Computed values

* modified-fluorite RuO$_2$, point defect N$_{\mathrm{i}}$ (q = 0), 24-atom cell, O-rich: MACE-MPA-0 (machine-learned potential) defect formation enthalpy ΔH$_f$ 4.04 eV
* In$_3$Ga$_2$AlP$_6$ (P3m1): PBE0@PBE calculated maximum bandgap in the neighbourhood of the Fermi energy 2.135 eV, calculated occupied-unoccupied gap 2.135 eV